crystal	symmetry	theory	formation energy per atom [eV atom⁻¹]
CsInSn2Te6	P1, #1	HSEsol	-0.40
BaThO3	I4/mmm, #139	r2SCAN	-3.60